triclinic Ba2Te7O16 [P1], temperature: 300 / Boltzmann equation in PET-MAD, on a structure that the potential relaxed and DFT didn't / directionally averaged lattice contribution to the thermal conductivity at 300 K (MLFF + BTE) 0.60 W/mK / lattice thermal conductivity along the most conductive direction at 300 K from the Boltzmann transport equation with a machine-learned potential 0.75 W/mK / min. principal κL (300 K, BTE, MLIP) 0.50 W/mK / κph anisotropy ratio (max/min, 300 K, MLFF + BTE) 1.49 / isotropic average of κl at 300 K in the absence of isotopic disorder (MLFF-based Boltzmann transport calculation) 0.60 W/mK / mean frequency-normalised phonon linewidth at 300 K from MLIP-based Boltzmann transport 7.92 %
LaTa3O6 [P6322], temperature: 300 / Boltzmann equation in PET-MAD, on a structure that the potential relaxed and DFT didn't / directionally averaged lattice contribution to the thermal conductivity at 300 K (MLFF + BTE) 16.67 W/mK / lattice thermal conductivity along the most conductive direction at 300 K from the Boltzmann transport equation with a machine-learned potential 22.56 W/mK / min. principal κL (300 K, BTE, MLIP) 4.88 W/mK / κph anisotropy ratio (max/min, 300 K, MLFF + BTE) 4.63 / isotropic average of κl at 300 K in the absence of isotopic disorder (MLFF-based Boltzmann transport calculation) 17.18 W/mK / mean frequency-normalised phonon linewidth at 300 K from MLIP-based Boltzmann transport 0.73 %
cubic LiZnAs [F-43m], temperature: 300 / Boltzmann equation in PET-MAD, on a structure that the potential relaxed and DFT didn't / directionally averaged lattice contribution to the thermal conductivity at 300 K (MLFF + BTE) 6.55 W/mK / lattice thermal conductivity along the most conductive direction at 300 K from the Boltzmann transport equation with a machine-learned potential 6.55 W/mK / min. principal κL (300 K, BTE, MLIP) 6.55 W/mK / κph anisotropy ratio (max/min, 300 K, MLFF + BTE) 1.00 / isotropic average of κl at 300 K in the absence of isotopic disorder (MLFF-based Boltzmann transport calculation) 6.74 W/mK / mean frequency-normalised phonon linewidth at 300 K from MLIP-based Boltzmann transport 1.38 %
cubic RbBaSnNbO6 [F-43m], temperature: 300 / Boltzmann equation in PET-MAD, on a structure that the potential relaxed and DFT didn't / directionally averaged lattice contribution to the thermal conductivity at 300 K (MLFF + BTE) 9.73 W/mK / lattice thermal conductivity along the most conductive direction at 300 K from the Boltzmann transport equation with a machine-learned potential 9.73 W/mK / min. principal κL (300 K, BTE, MLIP) 9.73 W/mK / κph anisotropy ratio (max/min, 300 K, MLFF + BTE) 1.00 / isotropic average of κl at 300 K in the absence of isotopic disorder (MLFF-based Boltzmann transport calculation) 9.85 W/mK / mean frequency-normalised phonon linewidth at 300 K from MLIP-based Boltzmann transport 1.60 %
tetragonal CdIn2GeP4 [I-42m], temperature: 300 / Boltzmann equation in PET-MAD, on a structure that the potential relaxed and DFT didn't / directionally averaged lattice contribution to the thermal conductivity at 300 K (MLFF + BTE) 19.36 W/mK / lattice thermal conductivity along the most conductive direction at 300 K from the Boltzmann transport equation with a machine-learned potential 19.96 W/mK / min. principal κL (300 K, BTE, MLIP) 18.16 W/mK / κph anisotropy ratio (max/min, 300 K, MLFF + BTE) 1.10 / isotropic average of κl at 300 K in the absence of isotopic disorder (MLFF-based Boltzmann transport calculation) 20.07 W/mK / mean frequency-normalised phonon linewidth at 300 K from MLIP-based Boltzmann transport 0.54 %
trigonal ZnGa2ON2 [P3m1], temperature: 300, grain: 20 / Boltzmann equation in PET-MAD, on a structure that the potential relaxed and DFT didn't / directionally averaged lattice contribution to the thermal conductivity at 300 K (MLFF + BTE) 65.60 W/mK / lattice thermal conductivity along the most conductive direction at 300 K from the Boltzmann transport equation with a machine-learned potential 70.10 W/mK / min. principal κL (300 K, BTE, MLIP) 56.60 W/mK / κph anisotropy ratio (max/min, 300 K, MLFF + BTE) 1.24 / isotropic average of κl at 300 K in the absence of isotopic disorder (MLFF-based Boltzmann transport calculation) 71.31 W/mK / mean frequency-normalised phonon linewidth at 300 K from MLIP-based Boltzmann transport 0.62 %
In7As5S3 [R3m], temperature: 300, grain: 50 / Boltzmann equation in PET-MAD, on a structure that the potential relaxed and DFT didn't / directionally averaged lattice contribution to the thermal conductivity at 300 K (MLFF + BTE) 9.30 W/mK / isotropic average of κl at 300 K in the absence of isotopic disorder (MLFF-based Boltzmann transport calculation) 9.31 W/mK / mean frequency-normalised phonon linewidth at 300 K from MLIP-based Boltzmann transport 1.38 % / ratio of coherences' conductivity κC to total lattice thermal conductivity at 300 K (Boltzmann equation, machine-learned force field) 1.98 % / τ_4ph⁻¹/τ_tot⁻¹ for heat-carrying phonons at T = 300 K (machine-learned potential, Boltzmann equation) 16.3 % / MLIP-BTE mean free path Λ50 at 50% thermal conductivity accumulation at 300 K 201.8 nm
monoclinic AgAlSe2 [P2_1/c], temperature: 300 / Boltzmann equation in PET-MAD, on a structure that the potential relaxed and DFT didn't / directionally averaged lattice contribution to the thermal conductivity at 300 K (MLFF + BTE) 0.41 W/mK / lattice thermal conductivity along the most conductive direction at 300 K from the Boltzmann transport equation with a machine-learned potential 0.47 W/mK / min. principal κL (300 K, BTE, MLIP) 0.38 W/mK / κph anisotropy ratio (max/min, 300 K, MLFF + BTE) 1.24 / isotropic average of κl at 300 K in the absence of isotopic disorder (MLFF-based Boltzmann transport calculation) 0.41 W/mK / mean frequency-normalised phonon linewidth at 300 K from MLIP-based Boltzmann transport 5.76 %
Ba3Lu4O9 [R3], temperature: 300 / Boltzmann equation in PET-MAD, on a structure that the potential relaxed and DFT didn't / directionally averaged lattice contribution to the thermal conductivity at 300 K (MLFF + BTE) 1.57 W/mK / lattice thermal conductivity along the most conductive direction at 300 K from the Boltzmann transport equation with a machine-learned potential 1.73 W/mK / min. principal κL (300 K, BTE, MLIP) 1.49 W/mK / κph anisotropy ratio (max/min, 300 K, MLFF + BTE) 1.16 / isotropic average of κl at 300 K in the absence of isotopic disorder (MLFF-based Boltzmann transport calculation) 1.57 W/mK / mean frequency-normalised phonon linewidth at 300 K from MLIP-based Boltzmann transport 5.18 %
rhombohedral NiAl2GeO6 [R3], temperature: 300 / Boltzmann equation in PET-OMat, on a structure that the potential relaxed and DFT didn't / directionally averaged lattice contribution to the thermal conductivity at 300 K (MLFF + BTE) 13.72 W/mK / lattice thermal conductivity along the most conductive direction at 300 K from the Boltzmann transport equation with a machine-learned potential 13.85 W/mK / min. principal κL (300 K, BTE, MLIP) 13.65 W/mK / κph anisotropy ratio (max/min, 300 K, MLFF + BTE) 1.01 / isotropic average of κl at 300 K in the absence of isotopic disorder (MLFF-based Boltzmann transport calculation) 13.95 W/mK / mean frequency-normalised phonon linewidth at 300 K from MLIP-based Boltzmann transport 1.27 %
VF2 [Pmn21], temperature: 300 / Boltzmann equation in PET-OMat, on a structure that the potential relaxed and DFT didn't (remark: without scattering by spins) / directionally averaged lattice contribution to the thermal conductivity at 300 K (MLFF + BTE) 10.80 W/mK / lattice thermal conductivity along the most conductive direction at 300 K from the Boltzmann transport equation with a machine-learned potential 21.26 W/mK / min. principal κL (300 K, BTE, MLIP) 5.04 W/mK / κph anisotropy ratio (max/min, 300 K, MLFF + BTE) 4.22 / isotropic average of κl at 300 K in the absence of isotopic disorder (MLFF-based Boltzmann transport calculation) 10.80 W/mK / BTE-calculated a-axis lattice thermal conductivity κL at T = 300 K using a machine learning potential (MLP) 21.26 W/mK
TiGe2O6 [P-31m], temperature: 300 / Boltzmann equation in PET-MAD, on a structure that the potential relaxed and DFT didn't / directionally averaged lattice contribution to the thermal conductivity at 300 K (MLFF + BTE) 11.72 W/mK / lattice thermal conductivity along the most conductive direction at 300 K from the Boltzmann transport equation with a machine-learned potential 11.89 W/mK / min. principal κL (300 K, BTE, MLIP) 11.38 W/mK / κph anisotropy ratio (max/min, 300 K, MLFF + BTE) 1.04 / isotropic average of κl at 300 K in the absence of isotopic disorder (MLFF-based Boltzmann transport calculation) 11.94 W/mK / mean frequency-normalised phonon linewidth at 300 K from MLIP-based Boltzmann transport 1.69 %
monoclinic Tl2Pb3In10Te19 [C2], temperature: 300 / Boltzmann equation in PET-MAD, on a structure that the potential relaxed and DFT didn't / directionally averaged lattice contribution to the thermal conductivity at 300 K (MLFF + BTE) 0.26 W/mK / lattice thermal conductivity along the most conductive direction at 300 K from the Boltzmann transport equation with a machine-learned potential 0.30 W/mK / min. principal κL (300 K, BTE, MLIP) 0.22 W/mK / κph anisotropy ratio (max/min, 300 K, MLFF + BTE) 1.37 / isotropic average of κl at 300 K in the absence of isotopic disorder (MLFF-based Boltzmann transport calculation) 0.26 W/mK / mean frequency-normalised phonon linewidth at 300 K from MLIP-based Boltzmann transport 2.58 %
orthorhombic BiScS3 [Pnma], temperature: 300 / Boltzmann equation in PET-MAD, on a structure that the potential relaxed and DFT didn't / directionally averaged lattice contribution to the thermal conductivity at 300 K (MLFF + BTE) 2.72 W/mK / lattice thermal conductivity along the most conductive direction at 300 K from the Boltzmann transport equation with a machine-learned potential 4.94 W/mK / min. principal κL (300 K, BTE, MLIP) 0.95 W/mK / κph anisotropy ratio (max/min, 300 K, MLFF + BTE) 5.21 / isotropic average of κl at 300 K in the absence of isotopic disorder (MLFF-based Boltzmann transport calculation) 2.73 W/mK / mean frequency-normalised phonon linewidth at 300 K from MLIP-based Boltzmann transport 2.46 %
Ga3Al5O12 [Cm], temperature: 300 / Boltzmann equation in PET-MAD, on a structure that the potential relaxed and DFT didn't / directionally averaged lattice contribution to the thermal conductivity at 300 K (MLFF + BTE) 19.35 W/mK / lattice thermal conductivity along the most conductive direction at 300 K from the Boltzmann transport equation with a machine-learned potential 27.87 W/mK / min. principal κL (300 K, BTE, MLIP) 14.05 W/mK / κph anisotropy ratio (max/min, 300 K, MLFF + BTE) 1.98 / isotropic average of κl at 300 K in the absence of isotopic disorder (MLFF-based Boltzmann transport calculation) 19.55 W/mK / mean frequency-normalised phonon linewidth at 300 K from MLIP-based Boltzmann transport 0.93 %
orthorhombic NaIn4P3TeS [Imm2], temperature: 300 / Boltzmann equation in PET-MAD, on a structure that the potential relaxed and DFT didn't / directionally averaged lattice contribution to the thermal conductivity at 300 K (MLFF + BTE) 6.90 W/mK / lattice thermal conductivity along the most conductive direction at 300 K from the Boltzmann transport equation with a machine-learned potential 10.00 W/mK / min. principal κL (300 K, BTE, MLIP) 1.59 W/mK / κph anisotropy ratio (max/min, 300 K, MLFF + BTE) 6.29 / isotropic average of κl at 300 K in the absence of isotopic disorder (MLFF-based Boltzmann transport calculation) 6.98 W/mK / mean frequency-normalised phonon linewidth at 300 K from MLIP-based Boltzmann transport 0.86 %